Calculated properties

formula & space group & system & theory & remark & Huang Rhys factor (charge +2, from the geometry of charge +1) \\
\hline
alpha-quartz SiO2 & P3221 & C on O's site next to interstitial K, net spin 1 μB at charge +2 and 2 μB at charge +1, in a metastable form at charge +1 & r²SCAN & it has rearranged away from the named sites; a lower electronic state was found; one vibration describes it poorly; from an extrapolated curve; such values missed their lab check & 45 \\